| Compound | Symmetry | Case | Functional | Remark | Smallest-magnitude principal value of the ⁸⁷Sr hyperfine tensor [MHz] | Intermediate-magnitude principal value of the ⁸⁷Sr hyperfine tensor [MHz] | ⁸⁷Sr principal hyperfine coupling constant of largest magnitude [MHz] |
|---|---|---|---|---|---|---|---|
| monoclinic HfO2 | P21/c | S on O's site next to Sr on Hf's site, charge -1, spin 1/2, on the O site with 3 Hf at a mean 2.08 Å, about C1 symmetry, nucleus: Sr with 6 O at 2.27 to 2.47 Å and 1 S at 2.92 Å, part of the defect, 2.92 Å from the atom with the most spin | hybrid DFT (HSE06) | this charge is never the stable one; the isotropic part lacks core polarization | -2.86 | -2.93 | -9.41 |